DFT results

Ti4C2AsP in P-6m2 by PET-OMat-S (machine-learned potential) → formation enthalpy -0.99 eV atom⁻¹
ordered Mg0.4Cd0.4Hg0.2Se0.2Te0.8 in Cm by HSE06 → formation enthalpy -0.73 eV atom⁻¹
Mg2BaPNO8 in P3 by LDA → formation enthalpy -2.34 eV atom⁻¹
rubidium sodium hydride RbNa2H3 in Immm by MACE-MPA-0 (machine-learned potential) → formation enthalpy -0.23 eV atom⁻¹